Simulation summary

| Compound | Symmetry | System | Theory | Remark | Result |
|---|---|---|---|---|---|
| InGaSeTe | - | atomically thin sheet, parallel bilayer, Se-on-Te stacking | PBE+D3(BJ) | doubtful | CBM depth below vacuum 4.49 eV |
| In2AsP | P-4m2 | - | GFN1-xTB (tight binding) | - | average volume per atom 27.2 Å³/atom |
| Sb2Se2Te | - | sheet, two layers, parallel, Se over Se | HSE | - | calculated Eg^dir 1.122 eV |
| BiScO3 (bismuth scandium oxide) | R3c | - | RPBE | - | me* 0.73 m0 |
| GaAlS3 | Cc | - | DFT-LDA | doubtful: it includes the strain energy of another functional's geometry | formation enthalpy -0.93 eV per atom |
| WS2 (tungsten disulphide) | P63/mmc | - | PBE+D3(BJ) | - | me* 0.50 m0 |
| WSeS (tungsten sulfide selenide) | P-6m2 | superlattice, 4/4 stacking | optB88-vdW | - | average volume per atom 19.9 Å³/atom |
| TaWN2 | P-6m2 | - | PET-OMat-S (machine-learned potential) | - | formation enthalpy -0.69 eV per atom |
| VW | P4/nmm | 2 + 2 superlattice | GGA-PBE | - | average volume per atom 14.8 Å³/atom |
| TiPtSiGe | P21 | superlattice, 2/2 stacking | GGA-PBEsol | - | average bond length from Ge to its 8 closest atoms 2.637 Å; average bond length from Si to its 8 closest atoms 2.589 Å |
| MoS2 | - | sheet, two layers, turned 180°, S over Mo | rev-vdW-DF2 | - | ionisation energy 5.64 eV |
| Fe4CoCuNi2 | P4/mmm | superlattice, 1/1 stacking | EAM (force field) | - | average volume per atom 11.5 Å³/atom |